According to DFT (PBEsol), a (1 1 0)-oriented intermetallic Ti₂CrIr surface [Fm3̄m] (film thickness 8.6 Å) has an average DOS within approximately ±0.2 eV of the Fermi level of 0.989 states/eV per atom, a spin polarization ratio near the Fermi energy of -13.63 % and a max. atomic spin moment ms of 2.752 μ_B.

At the DFT (r2SCAN) level, a (1 1 0)-oriented intermetallic MgScCu₂ surface [Fm3̄m] (film thickness 8.9 Å) shows an average DOS within approximately ±0.2 eV of the Fermi level of 0.693 states/eV per atom.

At the rVV10 level, Zr₂TiSe₃Te₃ [Cm] shows an average DOS within approximately ±0.2 eV of the Fermi level of 0.272 states/eV per atom, an isotropic shear modulus μ (Hill approximation) of 18.52 GPa, a Young's modulus (Voigt–Reuss–Hill average) of 46.39 GPa and a VRH Poisson's ratio of 0.252.

According to DFT (r2SCAN), a (1 1 0)-oriented intermetallic RhPt₄Al₅ surface [P4/m] (film thickness 19.1 Å) has an average DOS within approximately ±0.2 eV of the Fermi level of 0.350 states/eV per atom.

At the optB86b-vdW level, a (110) film of Ni2AgSi (about 8 Å thick (on the ordered crystal's own axes), with Au for the outermost Ag) shows an average DOS within approximately ±0.2 eV of the Fermi level of 0.498 states/eV per atom.

At the v2-sregTM level, intermetallic Ti₄TaAl₅ [P2/m] shows an average DOS within approximately ±0.2 eV of the Fermi level of 0.776 states/eV per atom.

At the mTASK level, lanthanum rhodium nickel silicide (LaRhNiSi₂) [I4̄m2] shows an average DOS within approximately ±0.2 eV of the Fermi level of 0.778 states/eV per atom.

According to DFT (PBEsol), the (10-10) surface of IrCu3 [P63/mmc] (4.5 Å film) has an average DOS within approximately ±0.2 eV of the Fermi level of 0.869 states/eV per atom.

According to HISS, scandium copper germanide (ScCuGe) [P6̄2m] has an average DOS within approximately ±0.2 eV of the Fermi level of 0.097 states/eV per atom.

According to hybrid DFT (HSE06), the (110) surface of Cs2TaBr6 [Fm-3m] (3.8 Å film) (remark: doubtful: the cells may be in different spin or electronic states, so their differences needn't come from the stated change) has an average DOS within approximately ±0.2 eV of the Fermi level of 0.610 states/eV per atom.

At the DFT (r2SCAN) level, the (001) surface of Hf2TiNi2 [Immm] (12.6 Å film) shows an average DOS within approximately ±0.2 eV of the Fermi level of 1.179 states/eV per atom.

At the DFT (PBEsol) level, a (0 0 1)-oriented intermetallic Ag₄Cu₃ surface [C2/m] (film thickness 7.5 Å) (remark: doubtful) shows an average DOS within approximately ±0.2 eV of the Fermi level of 0.338 states/eV per atom.

At the hybrid DFT (HSE06) level, the (001) surface of Sc2Ta3C4 [C2/m] (13.7 Å film) shows an average DOS within approximately ±0.2 eV of the Fermi level of 0.247 states/eV per atom.

At the DFT (r2SCAN) level, a (10-10) film of intermetallic Au₅Al (film thickness ca. 13 Å, Miller–Bravais indices {11-20} in the hexagonal parent, Cu substitution at the outermost Au positions) shows an average DOS within approximately ±0.2 eV of the Fermi level of 0.337 states/eV per atom.

According to hybrid DFT (HSE06), the (112̄0) surface plane of titanium rhodium nitride (Ti₂RhN) [R3̄m] (film thickness 7.3 Å) has an average DOS within approximately ±0.2 eV of the Fermi level of 0.584 states/eV per atom.

According to DFT (PBEsol), the (110) surface of TiTa4Mo5 [P4/mmm] (9.0 Å film) has an average DOS within approximately ±0.2 eV of the Fermi level of 0.934 states/eV per atom.

At the hybrid DFT (HSE06) level, the (110) surface of VCo3Ga2 [P4/mmm] (11.4 Å film) shows an average DOS within approximately ±0.2 eV of the Fermi level of 0.376 states/eV per atom.

At the DFT (PBEsol) level, a (1 1 0)-oriented intermetallic Ti₅Rh₄Pt surface [P4/mmm] (film thickness 6.1 Å) shows an average DOS within approximately ±0.2 eV of the Fermi level of 0.973 states/eV per atom.

At the DFT (PBEsol) level, a (1 1 0)-oriented half-Heusler ErNiSb surface [F4̄3m] (film thickness 6.6 Å) shows an average DOS within approximately ±0.2 eV of the Fermi level of 2.828 states/eV per atom, a spin polarization ratio near the Fermi energy of -81.72 % and a max. atomic spin moment ms of 2.643 μ_B.

According to AM05, a (11-20) film of intermetallic Ca₂Mg₂Cu (slab thickness of about 8 Å, indexed in the ordered cell, Ca atoms nearest the surface replaced with Sr) has an average DOS within approximately ±0.2 eV of the Fermi level of 0.807 states/eV per atom.

According to DFT (PBEsol), a (0 0 1)-oriented intermetallic Y₆CoCu₅ surface [Immm] (film thickness 14.4 Å) has an average DOS within approximately ±0.2 eV of the Fermi level of 0.759 states/eV per atom.

At the DFT (r2SCAN) level, the (010) surface of Mn6Co5Ga [Cmmm] (6.0 Å film) shows an average DOS within approximately ±0.2 eV of the Fermi level of 0.590 states/eV per atom and a max. atomic spin moment ms of 3.812 μ_B.

According to DFT (r2SCAN), a (0 0 1)-oriented intermetallic Pd₈InSn₂ surface [Immm] (film thickness 6.1 Å) has an average DOS within approximately ±0.2 eV of the Fermi level of 0.608 states/eV per atom.

According to hybrid DFT (HSE06), a (0001) film of Ti6Bi2N (about 14 Å thick (on the ordered crystal's own axes)) has an average DOS within approximately ±0.2 eV of the Fermi level of 0.768 states/eV per atom.

At the r2SCAN+SOC level, a (101̄0)-oriented intermetallic LuIrSn surface [P6̄2m] (film thickness 6.4 Å) shows an average DOS within approximately ±0.2 eV of the Fermi level of 0.799 states/eV per atom.

According to vdW-DF2, a (101̄0)-oriented In₂GaAs₂Sb surface [P3̄m1] (film thickness 3.4 Å) has an average DOS within approximately ±0.2 eV of the Fermi level of 0.760 states/eV per atom.

At the HSE12s level, the (1 0 0) surface plane of zirconium tantalum cobalt silicide (ZrTaCoSi₂) [I4̄m2] (film thickness 5.7 Å) shows an average DOS within approximately ±0.2 eV of the Fermi level of 0.425 states/eV per atom, a spin polarization ratio near the Fermi energy of 6.06 % and a max. atomic spin moment ms of 1.917 μ_B.

At the DFT (PBEsol) level, a (010) film of intermetallic ScHfAu₄ (~9 Å slab cut parallel to the {100} planes of the tetragonal parent structure) shows an average DOS within approximately ±0.2 eV of the Fermi level of 0.549 states/eV per atom.

According to BEEF-vdW, Sr3Cu2Sn4 [C2/m] has an average DOS within approximately ±0.2 eV of the Fermi level of 0.497 states/eV per atom.

According to MGGAC, a (0 1 0)-oriented PtPdTeSe₃ surface [Pc] (film thickness 18.0 Å) has an average DOS within approximately ±0.2 eV of the Fermi level of 0.368 states/eV per atom.

According to N12, a (1 0 0)-oriented intermetallic BaSr₂Zn₄ surface [Immm] (film thickness 11.0 Å) has an average DOS within approximately ±0.2 eV of the Fermi level of 0.961 states/eV per atom.

According to DFT (r2SCAN), the (112̄0) surface plane of hafnium titanium carbide (HfTi₂C₂) [R3̄m] (film thickness 6.3 Å) has an average DOS within approximately ±0.2 eV of the Fermi level of 0.770 states/eV per atom.